SCAN gives SnGe3Te4 in Cm (+2.4% biaxial strain in the (001) plane, other dimensions held) an E$_{strain}$ of 7.767 meV per atom and an average of the two in-plane principal stresses (tension taken as positive) of 1.752 GPa. PBE gives rock-salt YbSe ((001) biaxial strain, ε = +1%) an E$_{strain}$ of 2.209 meV per atom and an average of the two in-plane principal stresses (tension taken as positive) of 1.391 GPa.